First-principles data

Cu$_{5}$Os (space group Cmmm, no. 65), cell parameters taken from OsPt$_{5}$ by MACE-MPA-0 (machine-learned potential) (remark: without LO-TO splitting) → ω$_{max}$(Γ) 132 1/cm